Computed values

KSrBe2(BO3)2F (space group P63/m, hexagonal) by HSE06 → theoretical least direct gap 6.90 eV, theoretical band gap with spin-orbit coupling 6.74 eV
Rb2PdI2Br2 (space group Pmm2) by HSE06 → theoretical least direct gap 2.17 eV, theoretical band gap with spin-orbit coupling 1.82 eV, theoretical least direct gap with spin-orbit coupling 2.06 eV